| compound | space group | case | method | remark | isotropic ³¹P hyperfine coupling constant [MHz] | ³¹P dipolar HFC A_dip (A∥ = A_iso + 2A_dip) [MHz] |
|---|---|---|---|---|---|---|
| zinc-blende GaP | F-43m | Au on Ga's site, charge +1, spin 3/2, about Td symmetry, nucleus: P with 4 Ga at 2.36 Å, 9.74 Å from the atom with the most spin, mean of 12 alike | HSE06 hybrid DFT | the ground state is unsure; the isotropic part lacks core polarization | 2.73 | 1.09 |